* triclinic C20H30N2O6P2 in P-1: r2SCAN+rVV10 formation energy -0.4 eV per atom
* orthorhombic RbNa2H3 in Immm: r²SCAN formation energy -0.3 eV per atom
* monoclinic C4H12Cl4Se2Te in P2_1/c: r2SCAN+rVV10 formation energy -0.3 eV per atom
* Cs5USe5 in C2/m: r2SCAN+rVV10 formation energy -1.4 eV per atom